Calculated properties

Ag5Mg3F12 in No. 189 / r2SCAN / saturation magnetic polarisation Js 0.044 T / spin polarization at EF -71 %
U2SeS3 in R-3m / r2SCAN+rVV10 / saturation magnetic polarisation Js 0.28 T